Calculated properties

Calculations on Ti2ZnSn in P4/mmm with PET-MAD-S 1.6 (machine-learned potential) yield an energy of formation of -0.34 eV/atom.

Calculations on TiS2Br2 in C2/m with PET-OMat-S+D3(BJ) (machine-learned potential) yield an energy of formation of -1.19 eV/atom.

Calculations on Ca2MgSe3 in No. 71 with r2SCAN meta-GGA yield an energy of formation of -2.00 eV/atom.

With GGA-PBEsol, we obtain for NiAl2 in No. 65 an energy of formation of -0.34 eV/atom.

With DFT-LDA, we obtain for ZrTi2ZnIn2 in No. 139 (remark: doubtful: it includes the strain energy of another functional's geometry) an energy of formation of -0.26 eV/atom.

With PET-OMat-S (machine-learned potential), we obtain for ZnHg2Cu3 in P-3m1 an energy of formation of 0.13 eV/atom.

With MS-B86bl, we obtain for Ti4InGa in No. 12 an energy of formation of -0.29 eV/atom.

Calculations on BaAg2HfSe3S in P1 with r2SCAN meta-GGA yield an energy of formation of -1.23 eV/atom.

With GGA-PBEsol, we obtain for Rb2NaInF6 in Fm-3m an energy of formation of -2.76 eV/atom.

With r2SCAN meta-GGA, we obtain for CoPt7Ge2 in No. 8 an energy of formation of -0.21 eV/atom.

With PET-OMat-S (machine-learned potential), we obtain for Cr5Al in P4/mmm an energy of formation of -0.03 eV/atom.

Calculations on Zr2Sn in No. 139 with PET-OMat-S (machine-learned potential) yield an energy of formation of -0.43 eV/atom.

Calculations on Ga3AlNSb2As in No. 6 with PET-MAD-S 1.6 (machine-learned potential) yield an energy of formation of -0.21 eV/atom.

With r²SCAN+D3(BJ), we obtain for HfZr3S2Se4Te2 in No. 8 an energy of formation of -1.50 eV/atom.

Calculations on SrCa2As2 in No. 164 with r2SCAN meta-GGA yield an energy of formation of -1.41 eV/atom.

With rVV10, we obtain for Sb3AsO2S4 in No. 8 an energy of formation of -0.63 eV/atom.